{"formula": "LaYS3", "sg": "P2_1/m", "xc": "r2SCAN", "average volume per atom [Å3/atom]": 24}
{"formula": "Tb2FeCo2", "sg": "Immm", "xc": "r2SCAN", "remark": "4f moments left out", "net spin moment [μB/atom]": 0.0}